Simulation summary

1. CdPb3S3Se [R3m]: PET-MAD-S 1.6 (machine-learned potential) lowest optical phonon frequency at Γ (imaginary shown as negative) 36.54 cm^-1
2. chalcopyrite ZnGeP2 [I-42d]: PET-OMAD-S+D3(BJ) (machine-learned potential) lowest optical phonon frequency at Γ (imaginary shown as negative) 88.96 cm^-1
3. NbTiV4 [F-43m]: SevenNet-0 (machine-learned potential) lowest optical phonon frequency at Γ (imaginary shown as negative) 91.47 cm^-1
4. Be2MgS2Se [Cc], -1.2% uniaxial strain parallel to [001]: GGA-PBEsol lowest optical phonon frequency at Γ (imaginary shown as negative) 86.01 cm^-1
5. Li2HgSnSeTe3 [Cm], +2.4% uniaxial strain along [010]: r²SCAN lowest optical phonon frequency at Γ (imaginary shown as negative) 32.67 cm^-1
6. Na2NbO6Ta [Imm2]: r²SCAN lowest optical phonon frequency at Γ (imaginary shown as negative) -125.4 cm^-1, average high-frequency dielectric constant 4.665, long-wavelength index of refraction (isotropic average) 2.160
7. Ba3CdN2O [P4/mmm], on the lattice of Ba3CoN2O: r²SCAN lowest optical phonon frequency at Γ (imaginary shown as negative) 55.21 cm^-1
8. Ag3Cu [Pmm2]: GGA-PBEsol lowest optical phonon frequency at Γ (imaginary shown as negative) 75.15 cm^-1, λ_e-ph 0.198, mean free path of electrons at 300 K 30.01 nm
9. KGaH [R-3m]: GGA-PBEsol lowest optical phonon frequency at Γ (imaginary shown as negative) 114.2 cm^-1
10. MoPd3 [R-3m], +2.25% shear strain between [1-100] and [11-20]: r²SCAN lowest optical phonon frequency at Γ (imaginary shown as negative) 67.94 cm^-1
11. MgSnCl6 [R-3]: r²SCAN lowest optical phonon frequency at Γ (imaginary shown as negative) 95.18 cm^-1
12. GeHf2 [I4/mcm], -2% (001) biaxial strain: HISS lowest optical phonon frequency at Γ (imaginary shown as negative) 92.16 cm^-1
13. S5SeSn3 [R3]: HSE06+D3(BJ) lowest optical phonon frequency at Γ (imaginary shown as negative) 72.78 cm^-1
14. Cd2Mg2STe3 [Cm], -3.6% (001) biaxial strain: r²SCAN lowest optical phonon frequency at Γ (imaginary shown as negative) 28.20 cm^-1, average high-frequency dielectric constant 5.819, long-wavelength index of refraction (isotropic average) 2.412
15. CsGeSe3 [P-1]: PET-MAD-S 1.6+D3(BJ) (machine-learned potential) lowest optical phonon frequency at Γ (imaginary shown as negative) 38.58 cm^-1
16. HfPdCu [I4mm]: PET-MAD-S 1.6 (machine-learned potential) lowest optical phonon frequency at Γ (imaginary shown as negative) 134.8 cm^-1
17. Cd2Cl2F4LiTl [I4mm], under 1 GPa: PET-OMat-S (machine-learned potential) lowest optical phonon frequency at Γ (imaginary shown as negative) -27.36 cm^-1
18. CdPb4STe4 [R-3m], under 8 GPa: GGA-PBEsol lowest optical phonon frequency at Γ (imaginary shown as negative) 42.24 cm^-1
19. Al2As4In5P3 [R3m]: SevenNet-l3i5 (machine-learned potential) lowest optical phonon frequency at Γ (imaginary shown as negative) 28.46 cm^-1
20. LaCuIn [P63/mmc]: GGA-PBEsol lowest optical phonon frequency at Γ (imaginary shown as negative) 25.18 cm^-1
21. C3Hf4N [Cmmm]: GGA-PBEsol lowest optical phonon frequency at Γ (imaginary shown as negative) 123.3 cm^-1, λ_e-ph 0.318, mean free path of electrons at 300 K 13.40 nm
22. PtTaTl [F-43m]: GGA-PBEsol lowest optical phonon frequency at Γ (imaginary shown as negative) 131.2 cm^-1, signed birefringence (n_ε − n_ω) 0.000
23. magnesium telluride [R-3m], +1% biaxial strain parallel to (0001), zero out-of-plane strain: rev-vdW-DF2 lowest optical phonon frequency at Γ (imaginary shown as negative) 59.27 cm^-1
24. C2GaPTi4 [P-6m2]: HSE lowest optical phonon frequency at Γ (imaginary shown as negative) 109.3 cm^-1
25. Ca2FeAgO6 [R-3], on the lattice of Sr2FeAgO6: GGA-PBEsol lowest optical phonon frequency at Γ (imaginary shown as negative) 62.72 cm^-1
26. BaIn2Pd [Cmcm]: PET-MAD-S 1.6 (machine-learned potential) lowest optical phonon frequency at Γ (imaginary shown as negative) 48.65 cm^-1
27. Ca2HFCl2 [P-4m2]: optPBE-vdW lowest optical phonon frequency at Γ (imaginary shown as negative) 137.5 cm^-1
28. Sr2CuS3 [Immm], on the lattice of Ba2CuS3: HSE lowest optical phonon frequency at Γ (imaginary shown as negative) 64.66 cm^-1
29. Ag3Pd2 [R-3m]: PET-OMat-S (machine-learned potential) lowest optical phonon frequency at Γ (imaginary shown as negative) 45.08 cm^-1
30. RhPdZnAl [P4mm]: r²SCAN lowest optical phonon frequency at Γ (imaginary shown as negative) 124.0 cm^-1
31. boron triiodide [P63/m], under 2 GPa: HSE06+D3 lowest optical phonon frequency at Γ (imaginary shown as negative) 34.27 cm^-1
32. FeNbF6 [Fm-3m]: r²SCAN (remark: doubtful: the run may have ended in a false, metastable or unconverged electronic or spin state) lowest optical phonon frequency at Γ (imaginary shown as negative) -875.8 cm^-1